First-principles data

Within transition-state theory on HSE06-D3(BJ)//r2SCAN+rVV10, the reaction O-[C3H9Si]* + LaCp3 → O-La(C5H5)2* + [C3H9Si]C5H5 (LaCp3 = tris(cyclopentadienyl)lanthanum) at a full inhibitor layer of (dimethylamino)trimethylsilane (bound by SiMe3(NMe2) + H* → SiC3H9* + C2H7N; 2.8 per nm²) on amorphous SiO2 with 4.1 OH per nm² (1.45 nm² cell, gas at 10 Pa) (remark: not checked against measurements; a higher saddle may lie on the way; from a constrained structure, not a true saddle; one patch of a glass that a learned potential made; the slab has a lower form; the true top may be higher; with estimated vibrations) is found to have a log10 of the net rate per site in s⁻¹, ignoring competing reactions (150 °C) of -22.2, a log10 of the net rate per site in s⁻¹, ignoring competing reactions (250 °C) of -18.3 and a log10 of the net rate per site in s⁻¹, ignoring competing reactions (350 °C) of -15.6.
Within transition-state theory on optB88-vdW//r2SCAN+rVV10, the reaction Hf(OtBu)4 → C16H35HfO4* + H* (by C-H scission; Hf(OtBu)4 = tetrakis(tert-butoxo)hafnium) at a full inhibitor layer of butanethiol (bound by BuSH → C4H9S* + ½ H2; 6.1 per nm²) on clean W(110) surface (supercell area 1.48 nm², p$_{gas}$ = 10 Pa) (remark: not checked against measurements; from a constrained structure, not a true saddle; the final products' energy is unknown; with estimated vibrations) is found to have a log10 of the net rate per site in s⁻¹, ignoring competing reactions (150 °C) of -74.6, a log10 of the net rate per site in s⁻¹, ignoring competing reactions (250 °C) of -61.7 and a log10 of the net rate per site in s⁻¹, ignoring competing reactions (350 °C) of -53.0.
The reaction [C8H17O3P]H* + HfCp(NMe2)3 → [C8H17O3P]Hf(C5H5)(NMe2)2* + HNMe2 (HfCp(NMe2)3 = (cyclopentadienyl)tris(dimethylamido)hafnium) at a full inhibitor layer of octylphosphonic acid (bound by OctPO3H2 + OH* → PC8H17O3* + H* + H2O; 5.0 per nm²) on a-HfO$_{2}$ with an OH site density of 6.7 sites/nm² (supercell area 1.19 nm², p$_{gas}$ = 10 Pa) was studied in transition-state theory on HSE06-D3(BJ)//r2SCAN+rVV10 (remark: not checked against measurements; from a constrained structure, not a true saddle; one patch of a glass that a learned potential made; the final products' energy is unknown; the reference layer relaxed to a lower form; with estimated vibrations), where its log10 of the net rate per site in s⁻¹, ignoring competing reactions (150 °C) equals -94.9, its log10 of the net rate per site in s⁻¹, ignoring competing reactions (250 °C) equals -78.2 and its log10 of the net rate per site in s⁻¹, ignoring competing reactions (350 °C) equals -66.8.
The reaction [C2H3O2]* + Ru(cymene)(chd) → [C2H3O2]Ru(cymene)* + chd (Ru(cymene)(chd) = (1,3-cyclohexadiene)(p-cymene)ruthenium) at a full inhibitor layer of acetic acid (bound by AcOH → C2H3O2* + ½ H2; 5.6 per nm²) on bare TiN(100) (1.78 nm² cell, gas at 10 Pa) was studied in transition-state theory on rev-vdW-DF2//r2SCAN+rVV10 (remark: not checked against measurements; from a constrained structure, not a true saddle; its electronic state is in doubt; the final products' energy is unknown; with estimated vibrations), where its log10 of the net rate per site in s⁻¹, ignoring competing reactions (150 °C) equals -59.4, its log10 of the net rate per site in s⁻¹, ignoring competing reactions (250 °C) equals -48.5 and its log10 of the net rate per site in s⁻¹, ignoring competing reactions (350 °C) equals -41.1.